- 3C-SiC: MEAM (force field) energy relative to the P3m1 structure -5.18 meV/atom